DFT results

Task: estimate the HSE06 result for a Zn<sub>Ga</sub>-Si<sub>Ga</sub> pair in wurtzite gallium(III) nitride.
Answer: binding energy (positive if they attract) (Fermi level at the valence band's top) 0.22 eV, binding energy (positive if they attract) (Fermi level at mid-gap) 0.56 eV, binding energy (positive if they attract) (Fermi level at the conduction band's bottom) 0.56 eV and binding energy (positive if they attract) (between neutral defects) 3.42 eV

Q: What does HSE06 give for a Mg<sub>Si</sub>-Be<sub>Si</sub> pair in 4H-carborundum (remark: Be_Si–Mg_Si(-4) may not be converged)?
A: The binding energy (positive if they attract) (Be_Si(-2) + Mg_Si(-2) → Be_Si–Mg_Si(-4)) is -1.85 eV.

Task: estimate the PBE0 result for a Zn<sub>Ga</sub>-Ti<sub>Ga</sub> pair in monoclinic gallia.
Answer: binding energy (positive if they attract) (Ti_Ga(+1) + Zn_Ga(+1) → Ti_Ga–Zn_Ga(+2)) -0.12 eV, binding energy (positive if they attract) (Ti_Ga(+1) + Zn_Ga(0) → Ti_Ga–Zn_Ga(+1)) 0.24 eV, binding energy (positive if they attract) (Ti_Ga(+1) + Zn_Ga(-1) → Ti_Ga–Zn_Ga(0)) 0.62 eV and binding energy (positive if they attract) (Ti_Ga(0) + Zn_Ga(-1) → Ti_Ga–Zn_Ga(-1)) 0.06 eV

Task: estimate the HSE06 result for a Mg<sub>Hf</sub>-C<sub>O</sub> pair in m-hafnium dioxide (remark: the host may rearrange around C_O–Mg_Hf(+4); C_O–Mg_Hf(+4) may not be converged; the host may rearrange around C_O(+6); C_O(+6) may not be converged).
Answer: binding energy (positive if they attract) (C_O(+6) + Mg_Hf(-2) → C_O–Mg_Hf(+4)) 4.16 eV

Q: What does HSE06 give for a H<sub>i</sub>-S<sub>O</sub> pair in α-quartz silicon dioxide (remark: the host may rearrange around S_O–H_i(+2))?
A: The binding energy (positive if they attract) (S_O(+1) + H_i(+1) → S_O–H_i(+2)) is -1.03 eV.

Q: What does HSE06 give for a Mg<sub>Al</sub>-Hf<sub>Al</sub> pair in alpha-aluminium oxide (R-3c, No. 167) (remark: some electrons of Hf_Al(-2) may be the host's own)?
A: The binding energy (positive if they attract) (Fermi level at the conduction band's bottom) is -0.28 eV.

Task: estimate the PBE0 result for a F<sub>i</sub>-Ga<sub>Zr</sub> pair in monoclinic zirconium oxide (P2<sub>1</sub>/c, No. 14) (remark: F_i can rearrange into a lower defect).
Answer: binding energy (positive if they attract) (Ga_Zr(-1) + F_i(-1) → Ga_Zr–F_i(-2)) 0.19 eV

Task: estimate the HSE06 result for a Pt<sub>Si</sub>-C<sub>Si</sub> pair in diamond cubic elemental silicon.
Answer: binding energy (positive if they attract) (C_Si(0) + Pt_Si(0) → C_Si–Pt_Si(0)) 0.70 eV and binding energy (positive if they attract) (C_Si(0) + Pt_Si(-1) → C_Si–Pt_Si(-1)) 0.59 eV

Q: What does HSE06 give for Mg on B's site next to a vacancy of B in BN (F-43m) (remark: Mg_B–v_B(+1) can rearrange into a lower defect; the host may rearrange around Mg_B–v_B(+1); Mg_B–v_B can rearrange into a lower defect)?
A: The binding energy (positive if they attract) (Mg_B(0) + v_B(+1) → Mg_B–v_B(+1)) is 1.17 eV.

Task: estimate the PBE0 result for an Y<sub>Zr</sub>-Al<sub>Zr</sub> pair in hafnium zirconate (Pc, No. 7) (long-range-ordered alloy).
Answer: binding energy (positive if they attract) (Al_Zr(0) + Y_Zr(0) → Al_Zr–Y_Zr(0)) 1.28 eV and binding energy (positive if they attract) (Al_Zr(-1) + Y_Zr(-1) → Al_Zr–Y_Zr(-2)) -0.04 eV

Task: estimate the HSE06 result for a H<sub>i</sub>-Se<sub>S</sub> pair in 2H-molybdenum(IV) sulfide.
Answer: binding energy (positive if they attract) (Se_S(0) + H_i(+1) → Se_S–H_i(+1)) 0.07 eV, binding energy (positive if they attract) (Se_S(0) + H_i(0) → Se_S–H_i(0)) 0.00 eV and binding energy (positive if they attract) (Se_S(0) + H_i(-1) → Se_S–H_i(-1)) 0.03 eV